Simulation summary

| Compound | System | Method | Remark | Bond cleavage energy at 0 K [eV] |
|---|---|---|---|---|
| gas-phase bond fission of WO2 yielding WO + O | - | B2GP-PLYP-D3(BJ)//ωB97X-D3(BJ) | not checked against measurements; a ground state's spin is unsure | 6.89 |
| gas-phase dissociation Se2 → Se + Se | parent molecule: diselenium | r2SCAN-D4//ωB97X-D3(BJ) | not checked against measurements | 3.66 |
| cleavage of the SiCl–OH bond in gas-phase SiCl(OH) | - | CCSD(T)//ωB97X-D3(BJ) | not checked against measurements | 5.30 |
| Ag + PH3 dissociation channel of the isolated Ag(PH3) molecule | - | ωB97M-V//ωB97X-D3(BJ) | not checked against measurements | 0.16 |